Formula, Space group, measured, Functional, Remark, Result
Rb2KHfOF5, "I4mm, no. 107", -, r²SCAN, -, electric field gradient Vzz at O -4.88 ×10²¹ V/m²; EFG asymmetry parameter η at the O site 0.00; size of the O NMR quadrupolar coupling CQ 3.02 MHz; position of the highest-frequency peak in the oxygen NQR spectrum 0.905 MHz
RbAgTeCl6, P312, -, r²SCAN+rVV10, -, electron density-of-states effective mass 3.1 m₀; effective DOS Nc (T = 300 K) 1.3e+20 cm⁻³; ΔE to next CB 0.15 eV; valence-band hole effective mass 15 m₀; hole density-of-states effective mass 15 m₀; effective density of states for holes at T = 300 K 1.5e+21 cm⁻³
LiBaCu2P2, "P-3m1, no. 164", -, r²SCAN, -, Ba 5p orbital occupancy per atom 6.0; EF-referenced center of mass of the occupied Ba 5p partial DOS -13.28 eV; Cu 3d orbital occupancy per atom 9.7; EF-referenced center of mass of the occupied Cu 3d partial DOS -3.05 eV; P 3p orbital occupancy per atom 4.5; EF-referenced center of mass of the occupied P 3p partial DOS -2.93 eV
Y4RuAg, "F-43m, no. 216", -, r²SCAN, "metallic, and in good metals electrons carry most of the heat", bulk modulus divided by modulus of rigidity 3.19; longitudinal speed of sound 3.72 km/s; shear-wave speed cs 1.75 km/s; mean sound speed 1.97 km/s; θ_Debye 199 K; κ_min 0.46 W/(m·K)
C6H6Br2, "P3221, no. 154", -, r²SCAN+rVV10, -, C 2p orbital occupancy per atom 3.1; H 1s orbital occupancy per atom 0.7; barycentre of the filled part of the H 1s band referenced to the valence band edge Ev -5.11 eV; Br 4p orbital occupancy per atom 5.0; barycentre of the filled part of the Br 4p band referenced to the valence band edge Ev -1.99 eV
Hg(OH)F, "P212121, no. 19", -, r²SCAN shifted to the HSE06 gap, -, refractive index extrapolated to infinite wavelength 1.82; high-frequency dielectric constant ε∞ 3.30; 589 nm refractive index 1.86; birefringence in the long-wavelength limit 0.122; 589 nm birefringence 0.127; Abbe value 25
Zr8Al2C3N3, P-3m1, -, r²SCAN, -, reflectivity at 450 nm 48 %; reflectivity at 550 nm 58 %; reflectivity at 633 nm 57 %; reflectivity at 650 nm 57 %
C12H6N4O2S, P-1, -, r²SCAN+rVV10, -, electric field gradient Vzz at S 5.61 ×10²¹ V/m²; EFG asymmetry parameter η at the S site 0.10; size of the S NMR quadrupolar coupling CQ 9.42 MHz; position of the highest-frequency peak in the sulfur NQR spectrum 4.72 MHz
Cu5Zn4, "I4/mmm, no. 139", -, r²SCAN, -, imaginary dielectric function ε2 (interband only) at 0.5 eV 25; imaginary dielectric function ε2 (interband only) at 0.75 eV 6.2; imaginary dielectric function ε2 (interband only) at 1 eV 2.7; imaginary dielectric function ε2 (interband only) at 1.25 eV 1.5; imaginary dielectric function ε2 (interband only) at 1.5 eV 0.88; imaginary dielectric function ε2 (interband only) at 2 eV 1.0
Ca6Ag16P, Im-3m, -, r²SCAN, -, g(EF) 0.39 per eV per atom
LaFeGa6, "P4/mmm, no. 123", -, r²SCAN, -, "plasma frequency 4.08 eV; root-mean-square Fermi velocity 6.26 ×10⁵ m/s; product of resistivity and mean free path 19.2 ×10⁻¹⁶ Ω m²; ωp,min 3.51 eV; largest principal value of ωp 4.34 eV; best-axis ρλ 17.0 ×10⁻¹⁶ Ω m²"
Sr2Ca6Mn7FeO24, "Amm2, no. 38", -, r²SCAN+U, -, g(EF) 0.078 per eV per atom
Ba4In6Bi7, "Im-3m, no. 229", -, r²SCAN+rVV10, -, Ba 5p orbital occupancy per atom 6.0; EF-referenced center of mass of the occupied Ba 5p partial DOS -14.30 eV; In 5s orbital occupancy per atom 1.5; EF-referenced center of mass of the occupied In 5s partial DOS -5.12 eV; In 5p orbital occupancy per atom 2.0; Bi 6s orbital occupancy per atom 1.8
Ba2Pd4Sn3Bi, "P-4m2, no. 115", -, r²SCAN, -, D(EF) with spin-orbit interaction 0.55 per eV per atom
Li3CoGa3O8, "R-3m, no. 166", -, r²SCAN+U, -, energy separation to the next valence band of the same spin 0.00 eV
In5Sn2Bi, "Pbam, no. 55", -, r²SCAN, -, average Bader charge of In 0.19 e; average Bader charge of Sn -0.25 e; average Bader charge of Bi -0.44 e
Sc2HfRh3Si3, "Amm2, no. 38", -, r²SCAN, -, minimum rhodium–silicon bond distance d_min 2.49 angstrom; minimum hafnium–silicon bond distance d_min 2.73 angstrom; minimum scandium–silicon bond distance d_min 2.73 angstrom
K2P2O5F2, C2/c, -, r²SCAN, -, electron density-of-states effective mass 0.56 m₀; effective DOS Nc (T = 300 K) 1.1e+19 cm⁻³; ΔE to next CB 2.04 eV; valence-band hole effective mass 19 m₀; hole density-of-states effective mass 15 m₀; effective density of states for holes at T = 300 K 1.5e+21 cm⁻³
Rb5AuH4, "C2/m, no. 12", -, r²SCAN+rVV10, -, E_above_hull 43 meV per atom; cohesive energy (E_coh) 1.96 eV per atom; crystal density 3.56 g/cm³; SOC-corrected formation energy -0.219 eV per atom
NbS2, "R-3m, no. 166", NbS2 (phase not stated): formation enthalpy -356 kJ/mol (298.15 K), r²SCAN+rVV10, -, formation energy -1.15 eV per atom
HfV2Se6, "C2/m, no. 12", -, r²SCAN+rVV10, "metallic, and in good metals electrons carry most of the heat", bulk modulus divided by modulus of rigidity 1.98; longitudinal speed of sound 3.13 km/s; shear-wave speed cs 1.72 km/s; mean sound speed 1.91 km/s; θ_Debye 201 K; κ_min 0.46 W/(m·K)
Sc2CrIrO8, "Cmmm, no. 65", -, r²SCAN, -, elastic stiffness constant C11 474 GPa; elastic stiffness constant C12 32.3 GPa; elastic stiffness constant C13 177 GPa; elastic stiffness constant C22 342 GPa; elastic stiffness constant C23 124 GPa; elastic stiffness constant C33 429 GPa
Ag2Zn3, "R-3m, no. 166", -, r²SCAN, -, wavelength of the dip in R(λ) 530 nm; minimum reflectance of the dip 75 %
Ca2RuGa3, "P63/mmc, no. 194", -, r²SCAN, -, "plasma frequency 3.13 eV; root-mean-square Fermi velocity 3.63 ×10⁵ m/s; product of resistivity and mean free path 19.5 ×10⁻¹⁶ Ω m²; ωp,min 3.05 eV; largest principal value of ωp 3.28 eV; best-axis ρλ 15.5 ×10⁻¹⁶ Ω m²"